Computed values

rev-vdW-DF2 gives K2PdSe2 (Cmc21) a theoretical lowest direct bandgap of 1.296 eV.